First-principles data

crystal, system, functional, remark, result
"3C-SiC:Sb (F-43m, [Sb] = 3.0×10²¹ cm⁻³, 6.25% of C sites)", "periodic array of neutral dopants, at the undoped r2SCAN lattice, no spin-orbit coupling", LAK on r2SCAN geometries, not checked against measurements, Fermi-surface spectral weight of the unfolded band 65 %; projection of the band onto Sb atoms at the Fermi surface 10 %; percentage contribution of the replaced atom to the undoped band at the Fermi level 1.4 %
2H-WS2 (P63/mmc) with a substitutional N_S density of 5.7×10²⁰ cm⁻³ (1.56% of the S sublattice), "bulk layered crystal, periodic array of neutral dopants, at the undoped r2SCAN+rVV10 lattice, no spin-orbit coupling", r2SCAN on r2SCAN+rVV10 geometries, not checked against measurements, Fermi-surface spectral weight of the unfolded band 52 %; projection of the band onto N atoms at the Fermi surface 10 %; percentage contribution of the replaced atom to the undoped band at the Fermi level 0.5 %
3C-SiC (F-43m) with B on 6.25% of the C sites (3.0×10²¹ cm⁻³), "periodic array of neutral dopants, at the undoped r2SCAN lattice, no spin-orbit coupling", LAK on r2SCAN geometries, not checked against measurements, Fermi-surface spectral weight of the unfolded band 57 %; projection of the band onto B atoms at the Fermi surface 18 %; percentage contribution of the replaced atom to the undoped band at the Fermi level 4.5 %
ZnO (space group P63mc) doped with 2.6×10²¹ cm⁻³ B (6.25% of the Zn sublattice), "periodic array of neutral dopants, at the undoped r2SCAN lattice, no spin-orbit coupling", TASK on r2SCAN geometries, not checked against measurements, Fermi-surface spectral weight of the unfolded band 61 %; projection of the band onto B atoms at the Fermi surface 3.1 %; percentage contribution of the replaced atom to the undoped band at the Fermi level 2.7 %